Computed values

HSE gives the (Sc_{Zr} + H_{i}) complex in monoclinic zirconia (charge +1, spin 1/2, about C1 symmetry, nucleus: O with 3 Zr at 2.06 to 2.17 Å, 2.8 Å from the atom with the most spin) (remark: a lower, rearranged state exists) an isotropic ¹⁷O HFCC of -3.81 MHz, a ¹⁷O dipolar hyperfine coupling T (A∥ = a_iso + 2T) of -4.54 MHz, a ¹⁷O quadrupole coupling constant of 0.61 MHz, a ηQ of 0.51, a spin-up minus spin-down electron count in the atom's Voronoi cell of 0.025 electrons and a local s-channel spin population (PAW-sphere projection) of 0.001 electrons.
PBEsol on HSE06 geometries gives the (Si_{Hf} + Cu_{i}) complex in monoclinic hafnium oxide (charge 0, spin 1/2, about C1 symmetry, nucleus: O with 3 Hf at 2.04 to 2.21 Å and 1 Cu at 2.22 Å, 2.22 Å from the atom with the most spin) an isotropic ¹⁷O HFCC of -28.1 MHz, a ¹⁷O dipolar hyperfine coupling T (A∥ = a_iso + 2T) of -4.37 MHz, a ¹⁷O quadrupole coupling constant of -0.69 MHz and a spin-up minus spin-down electron count in the atom's Voronoi cell of 0.033 electrons.
PBEsol on HSE06 geometries gives W_{Hf} in HZO (HfZrO4) (Pc, #7) (polar orthorhombic phase, Hf and Zr in alternate (001) planes, charge -2, spin 1, about C1 symmetry, nucleus: O with 1 Hf at 2.03 Å, 2 Zr at 2.08 to 2.81 Å and 1 W at 2.10 Å, 2.1 Å from the atom with the most spin) (remark: this charge is never the stable one) an isotropic ¹⁷O HFCC of 2.06 MHz, a ¹⁷O dipolar hyperfine coupling T (A∥ = a_iso + 2T) of 2.23 MHz, a ¹⁷O quadrupole coupling constant of -2.43 MHz and a spin-up minus spin-down electron count in the atom's Voronoi cell of 0.079 electrons.
HSE gives the (C_{O} + V_{O}) complex in beta-gallium oxide (C2/m, #12) (charge -1, spin 1/2, on the O site with 3 Ga at a mean 1.91 Å and the O site with 4 Ga at a mean 2.01 Å, about Cs symmetry, nucleus: O with 3 Ga at 1.83 to 1.95 Å, 3.53 Å from the atom with the most spin, mean of 2 alike) (remark: this charge is never the stable one) an isotropic ¹⁷O HFCC of -8.32 MHz, a ¹⁷O dipolar hyperfine coupling T (A∥ = a_iso + 2T) of -1.42 MHz, a ¹⁷O quadrupole coupling constant of 5.95 MHz, a ηQ of 0.33, a spin-up minus spin-down electron count in the atom's Voronoi cell of 0.012 electrons and a local s-channel spin population (PAW-sphere projection) of 0.001 electrons.
r2SCAN on HSE06 geometries gives Ti on Y's site in cubic Y2O3 (Ia-3) (charge 0, spin 1/2, on the Y site with 6 O at a mean 2.28 Å, about S6 symmetry, nucleus: O with 1 Ti at 2.15 Å and 3 Y at 2.28 to 2.32 Å, 2.15 Å from the atom with the most spin, mean of 6 alike) (remark: in a test radical the isotropic part was over 25% off the all-electron value) an isotropic ¹⁷O HFCC of -0.48 MHz and a ¹⁷O dipolar hyperfine coupling T (A∥ = a_iso + 2T) of -2.16 MHz.
r2SCAN on HSE06 geometries predicts that Ta_{i} in corundum (alumina) (charge 0, spin 1/2, about C1 symmetry, nucleus: O with 3 Al at 1.83 to 1.93 Å and 1 Ta at 2.16 Å, 2.16 Å from the atom with the most spin) (remark: in a test radical the isotropic part was over 25% off the all-electron value) has an isotropic ¹⁷O HFCC of -7.05 MHz and a ¹⁷O dipolar hyperfine coupling T (A∥ = a_iso + 2T) of -4.45 MHz.
PBEsol on HSE06 geometries predicts that the (N_{O} + Na_{Zn}) complex in B4 zinc oxide (charge -1, spin 1/2, about C3v symmetry, nucleus: O with 4 Zn at 1.96 to 1.99 Å, 3.29 Å from the atom with the most spin, mean of 6 alike) has an isotropic ¹⁷O HFCC of 2.06 MHz, a ¹⁷O dipolar hyperfine coupling T (A∥ = a_iso + 2T) of -0.26 MHz, a ¹⁷O quadrupole coupling constant of -0.38 MHz and a spin-up minus spin-down electron count in the atom's Voronoi cell of -0.001 electrons.
PBEsol on HSE06 geometries predicts that Ga_{Mg} in magnesium oxide (MgO) (Fm-3m, #225) (charge 0, spin 1/2, about Oh symmetry, nucleus: O with 6 Mg at 2.10 to 2.11 Å, 4.71 Å from the atom with the most spin, mean of 24 alike) (remark: this charge is never the stable one) has an isotropic ¹⁷O HFCC of -9.29 MHz, a ¹⁷O dipolar hyperfine coupling T (A∥ = a_iso + 2T) of -0.19 MHz, a ¹⁷O quadrupole coupling constant of 0.09 MHz and a spin-up minus spin-down electron count in the atom's Voronoi cell of 0.003 electrons.